Computed values

PBEsol predicts that tetragonal Cu1 Ni2 Pt3 (space group No. 123) has a compression modulus of 243 GPa.